Simulation summary

Q: What does r²SCAN+rVV10 give for EtOH adsorbed on α-cristobalite SiO2(101) with 2.4 OSiMe3 and 2.4 OH per nm² (coverage 0.61 per nm², intact) (remark: not checked against measurements; one of several forms of this termination)?
A: The binding energy to the surface (negative if bound) is -0.81 eV.

Task: estimate the rev-vdW-DF2 result for SiHI3 adsorbed on Si-terminated TiSi(210) (axes b < c < a) (remark: this method missed its lab check; an adsorbate has partly split; some starts fell apart, so it may be short-lived).
Answer: ΔE_ads (negative for stable adsorption) -2.28 eV and formation energy relative to HI(g), SiH4(g) and H2(g) -4.30 eV

Task: estimate the rev-vdW-DF2 result for Mo(PF3)6(ads) on β-Mo2N(001) (Mo/N-term.) (remark: this method missed its lab check).
Answer: ΔE_ads (negative for stable adsorption) -0.58 eV and E_f (vs. Mo(s), HF(g), PH3(g), H2(g)) -12.04 eV

Q: What does RPBE//rev-vdW-DF2 give for atomic Cl adsorbed on Ni/Si-terminated NiSi(111) precovered with 3.5 Cl per nm² (1.16 nm² cell) (remark: the same calculation in rev-vdW-DF2 missed its lab check on clean surfaces)?
A: The ΔE_ads (negative for stable adsorption) is -2.79 eV and the adsorption energy difference from the bare surface (positive if weaker) is 0.65 eV.

Q: What does rev-vdW-DF2 give for SiF2 adsorbed on the W(110) surface (remark: this method missed its lab check)?
A: The ΔE_ads (negative for stable adsorption) is -2.49 eV and the formation energy relative to HF(g), SiH4(g) and H2(g) is -3.59 eV.

Q: What does rev-vdW-DF2//r²SCAN+rVV10 give for dicobalt hexacarbonyl tert-butylacetylene adsorbed on amorphous Al2O3 with 7.2 OH per nm² (coverage 0.45 per nm², intact) (remark: not checked against measurements; one small patch, and a learned potential made the glass; the surface is metastable, as it has a lower form)?
A: The binding energy to the surface (negative if bound) is -0.91 eV.

Q: What does RPBE-D3//r²SCAN+rVV10 give for Cr(CO)6 adsorbed on Si(111), with one H on each top Si atom (coverage 0.87 per nm², intact) (remark: not checked against measurements)?
A: The binding energy to the surface (negative if bound) is -0.31 eV.

Task: estimate the rev-vdW-DF2 result for trisilylamine adsorbed on bare Mo(110) (coverage 0.89 per nm², intact) (remark: the same calculation in r2SCAN+rVV10 missed its lab check; partly dissociated, with a bond stretched by over 18%; at best metastable, as a reacted form is lower in r2SCAN+rVV10).
Answer: binding energy to the surface (negative if bound) -5.41 eV

Q: What does ωB97M-V//r²SCAN+rVV10 give for fluorinated m-HfO2(-111) (18.3 F/nm²) with adsorbed SiH3 (coverage 0.76 per nm², intact) (remark: not checked against measurements; the surface is metastable, as it has a lower form; a bond of the surface opens)?
A: The binding energy to the surface (negative if bound) is -0.93 eV.

Q: What does RPBE//rev-vdW-DF2 give for SiH3N(C(CH3)(NCH(CH3)2))(CH(CH3)2)(ad) on the (110) face of CoSi2 ending in a mixed Co–Si layer (remark: the same calculation in rev-vdW-DF2 missed its lab check; some starts fell apart, so it may be short-lived)?
A: The ΔE_ads (negative for stable adsorption) is 0.71 eV and the reaction energy of formation from gaseous CH4, NH3, SiH4 and H2 is 9.02 eV.

Task: estimate the rev-vdW-DF2 result for Al(CH3CH(CH2)CH3)Br2 adsorbed on Al-terminated Al3Ti(110) (remark: this method missed its lab check).
Answer: ΔE_ads (negative for stable adsorption) -2.01 eV and E_f (vs. Al(s), HBr(g), CH4(g), H2(g)) -1.61 eV

Q: What does rev-vdW-DF2 give for Al(CH3CH(CH2)CH3)2(Me-AMD) adsorbed on the Al/Ni-terminated NiAl(110) surface (Me-amd: N,N'-dimethylacetamidinate) (remark: this method missed its lab check)?
A: The ΔE_ads (negative for stable adsorption) is -1.52 eV and the E_f (vs. Al(s), CH4(g), NH3(g), H2(g)) is 6.92 eV.

Q: What does HSE06-D3//r²SCAN+rVV10 give for GaEt3 adsorbed on amorphous Si3N4 with 4.3 NH2 and 4.3 NH per nm² (coverage 0.86 per nm², intact) (remark: not checked against measurements; one small patch, and a learned potential made the glass; the surface is metastable, as it has a lower form)?
A: The binding energy to the surface (negative if bound) is -1.50 eV.

Task: estimate the rev-vdW-DF2 result for AlH2Cl adsorbed on the Al/Rh termination of RhAl(110) (remark: this method missed its lab check).
Answer: ΔE_ads (negative for stable adsorption) -3.14 eV and reaction energy of formation from solid aluminum, gaseous HCl and gaseous H2 -3.32 eV

Task: estimate the ωB97M-V//r²SCAN+rVV10 result for atomic F adsorbed on fluorinated rutile TiO2(110), with 5.2 terminal F and 5.2 bridging F per nm² (coverage 0.87 per nm²) (remark: not checked against measurements; depends on the slab's thickness; the surface is metastable, as it has a lower form; a bond of the surface opens).
Answer: binding energy to the surface (negative if bound) -1.86 eV and adsorption energy E_ads, with ½ E(F2) as the adsorbate reference -1.05 eV

Task: estimate the r²SCAN+rVV10 result for the NH3 adsorption complex on clean Ta(110) (coverage 0.81 per nm², intact) (remark: this method missed its lab check).
Answer: binding energy to the surface (negative if bound) -1.24 eV